Calculations on orthorhombic MgSiN2 (Pna21) with DFT-r2SCAN yield a ρ of 3.15 g/cm3, an energy above the convex hull of competing phases of -215 meV per atom and a cohesive energy of 5.36 eV per atom. When it is measured, the density is 3.14 g/cm³ (ceramic, 300 K). Calculations on KTaB2O6 (Pmc21) with DFT-r2SCAN yield a ρ of 4.17 g/cm3 and a cohesive energy of 6.59 eV per atom. Calculations on tetragonal AgKCl2 (P4/mmm) with DFT-HSE06 yield a calculated minimum vertical gap between the valence and conduction bands of 3.02 eV. With DFT-r2SCAN, we obtain for monoclinic TaUFrO6 (P21) a net magnetic moment μ of 0.00 μB per atom. With DFT-PBEsol, we obtain for tetragonal Sn2InCa (P4/mmm) a net magnetic moment μ of 0.00 μB per atom. Calculations on Li2GeF6 (P321) with DFT-HSE06 yield a calculated minimum vertical gap between the valence and conduction bands of 9.09 eV. With DFT-r2SCAN, we obtain for cubic Na3PO4 (P-43n) (no spin) a heat of formation of -2.33 eV per atom. As measured, Na3PO4 (P-421c) has a formation enthalpy of -460 kcal/mol (298 K). Calculations on defect chalcopyrite In2CdTe4 with r2SCAN with spin-orbit coupling yield a fraction of the CBM spin texture along a single axis (r2SCAN) of 50 %, a spin splitting at the bottom of the conduction band with the r2SCAN meta-GGA of 2 meV, a VBM spin splitting (r2SCAN) of 2 meV, a r2SCAN valence-band split-off energy of 0.802 eV and a Rashba coupling strength αR at the bottom of the conduction band in r2SCAN of 0.22 eV Å.